Computed values

At the PBEsol ΔSCF on r²SCAN+rVV10 geometries level, a surface Co atom (bonded to 9 Co, and to 2 F of the adsorbate; 0.2 Å above the adsorbate-free surface's top heavy atom) beside reacted NF3 (split into N (on Co) and 3 × F (on Co)) on bare (0001)-oriented cobalt surface (surface coverage 1.19 nm⁻²) (remark: its lab check passed, but had no case like this; its calibration, in a metal, may not carry over; other products may be lower; about the mean of a spin-split line) shows a Co 2p3/2 core-level binding energy (CLBE, Fermi-level reference, aligned to one measured peak) of 778.05 eV.